Calculated properties

rev-vdW-DF2//r²SCAN+rVV10 run on GaAs (111)B (clean, 2x2 reconstruction), neutral Te atom on As's site, slab model with a 1.66 nm² lateral cell (remark: r2SCAN+rVV10 missed its lab check; the dopant has lost some of that site's bonds) finished: segregation energy from the fifth atomic layer to a top-layer site that bears an adatom (negative if favourable) = -0.39 eV